intermetallic ZrNbFe2 in P4/mmm was studied in rMS-RPBEl, where its density of electronic states g(E) within roughly 0.2 eV on either side of the Fermi level equals 0.647 states/eV per atom, its mean Fermi speed equals 4.182 10⁵ m/s, its spin polarization near the Fermi level equals 51.06 % and its largest single-site spin moment (m_max) equals 1.236 μ_B.